DFT results

With r2SCAN+rVV10, we obtain for Si2H6 on the bare In0.5Ga0.5As(110) surface (non-dissociative adsorption, θ = 0.69 nm⁻²) (remark: the alloy is an ordered stand-in) a shortest bond from adsorbate H to surface In of 2.33 Å, a largest Δr(Si–H) upon adsorption of 0.019 Å and a largest change in d(Si–Si) from the free to the adsorbed molecule of 0.011 Å.